Simulation summary

RS-DDH gives a neutral vacant fluorine site (Va_F) in VAgF6 in R-3, no. 148 (32 atoms per supercell) (remark: doubtful) a calculated width of the largest electronic gap close to EF of 2.084 eV.
EAM (force field) gives AuAg5CuPd in Fmm2, no. 42 a V/N of 16.1 A^3/atom.